First-principles data

compound, theory, remark, φBn [eV], φBp [eV], expt.
film of tetragonal MoSi2(001) on palmierite-type Ba3V2O8(01-12), r2SCAN+rVV10 with HSE06 band edges, this method failed a lab check: a barrier's change between two metals on one substrate, 1.21, 4.13, -
I-4 Ti3Ge(110) on F-43m GaSb(110), r2SCAN+rVV10 with HSE06 band edges, this method failed a lab check: a barrier's change between two metals on one substrate, 0.568, 0.0467, -
α-FeSi2 on a Si(110) substrate, r2SCAN with HSE06 band edges, -, 0.525, 0.594, "FeSi2 on Si: Schottky barrier for electrons = 0.98 eV ((111) face, laterally homogeneous, image-force corrected, I/V)"
film of C15 ZrW2(110) on tetragonal CuAlS2(110), r2SCAN+rVV10 with HSE06 band edges, this method failed a lab check: a barrier's change between two metals on one substrate, 1.29, 1.84, -
Fm-3m Pb(111) on R-3m KNdTe2(0001), r2SCAN+rVV10 with HSE06 band edges, this method failed a lab check: a barrier's change between two metals on one substrate; 4f levels left out, 1.70, -0.112, -
ML ZrS2 contacted by Ca2N, r2SCAN+rVV10 with HSE06 band edges, "the sheet didn't stay whole; this method failed a lab check: a barrier's change between two contacts, against spectra", 0.276, 1.71, -
I4/mmm MoSi2(110) on Pnma Sn2S3(001), r2SCAN+rVV10 with HSE06 band edges, this method failed a lab check: a barrier's change between two metals on one substrate, 0.342, 0.882, -
film of orthorhombic BaAg2(011) on orthorhombic LaGaO3(100), r2SCAN+rVV10 with HSE06 band edges, this method failed a lab check: a barrier's change between two metals on one substrate, 1.70, 3.80, -